DFT results

Formula, Space group, System, Method, Remark, Result
C₁₈H₁₀Cl₂, "P1̄, No. 2", at 3 GPa, rVV10, -, hole mass (harmonic mean over directions) 2.082 m_e
ordered Ba₀.₅Sr₀.₅PbSe₂, "P2/m, No. 10", -, RS-DDH, -, calculated smallest direct gap 2.116 eV
TiIr₂B₄, "Immm, No. 71", -, revTPSS, -, density of states within about 0.2 eV of the Fermi level 0.296 states/eV per atom
FePt₆Ni, "P4/mmm, No. 123", +1.5% biaxial strain in the (001) plane, PBEsol+DMFT, -, largest lasting moment of a d shell in the paramagnet 2.713 μB; largest instantaneous moment of a d shell 2.887 μB
V₅Fe, "Cmmm, No. 65", -, HSE06 hybrid DFT, -, calculated band gap 0.0 eV
LiB, "P6₃/mmc, No. 194", -, DFT (PBEsol), -, density of states within about 0.2 eV of the Fermi level 0.159 states/eV per atom
Ge₃As₂Sb, "C2/m, No. 12", +1.5% biaxial strain in the (001) plane, HSEsol, -, calculated smallest direct gap 0.634 eV
SrCa4MgSe6, C2/m, -, HSE06 hybrid DFT, -, calculated band gap 3.1 eV
Mg₃TaO₄, "Cmmm, No. 65", -, revTPSS, doubtful: it includes the strain energy of another functional's geometry, formation energy -2.2 eV/atom
GeMn₂F₆, "P3̄1m, No. 162", -, PBEsol+U, -, net magnetic moment 1.1 μB/atom
Mn₃Fe₃Pt₂Ni₂, "P4mm, No. 99", at 1.5 GPa, r2SCAN meta-GGA, -, net magnetic moment 2.2 μB/atom
ordered MnRu₂Sb₀.₂₅As₀.₇₅, "Pm3̄m, No. 221", -1.5% uniaxial strain along [001], BEEF-vdW, -, "density of states within about 0.4 eV of the Fermi level 0.608 states/eV per atom; spin polarisation near the Fermi level 81.84 %; largest spin moment on one atom 3.496 μB; energy relative to the unstrained cell 2.176 meV/atom; uniaxial stress, positive in tension -3.252 GPa"
Sr₂Ca₃Ni₂, "C2/m, No. 12", on the lattice of Sr2Ca3Pt2, HSE06 hybrid DFT, -, calculated band gap 0.0 eV
LaLuO₃, "P3m1, No. 156", -, r2SCAN meta-GGA, without LO-TO splitting, highest zone-center phonon frequency 524 cm-1
ordered In₀.₂₅Ga₀.₇₅P₀.₅Sb₀.₅, "I4̄m2, No. 119", -, DFT-LDA, -, calculated band gap 0.0 eV
VNi₂Si, "P2₁/m, No. 11", -, r2SCAN meta-GGA, -, volume 11 Å³/atom